At the PET-OMat-S (machine-learned potential) level, Li3Cu (Pm-3m) shows a longitudinal acoustic velocity (polycrystalline average) of 3.601 km s⁻¹, a polycrystalline transverse sound velocity of 1.750 km s⁻¹ and a Debye temperature (elastic) of 237.1 K.

In the lab, C (diamond, Fd-3m) at ambient pressure shows a longitudinal speed of sound of 18000 m/s, or 18 km/s (average value), a transverse speed of sound of 12.8 km/s and a Debye temperature of 1840 K (approximate value). At the PET-OMAD-S (machine-learned potential) level, diamond (C) (at 4 GPa) shows a longitudinal acoustic velocity (polycrystalline average) of 17.33 km s⁻¹, a polycrystalline transverse sound velocity of 11.54 km s⁻¹ and a Debye temperature (elastic) of 2121 K.

According to PBEsol, rock salt MgS (-1.5% uniaxial strain along [110]) has a longitudinal acoustic velocity (polycrystalline average) of 7.578 km s⁻¹, a polycrystalline transverse sound velocity of 4.549 km s⁻¹ and a Debye temperature (elastic) of 580.0 K.

At the PET-OMAD-S (machine-learned potential) level, rock salt NaH (at 6 GPa) shows a longitudinal acoustic velocity (polycrystalline average) of 6.369 km s⁻¹, a polycrystalline transverse sound velocity of 3.631 km s⁻¹ and a Debye temperature (elastic) of 534.4 K.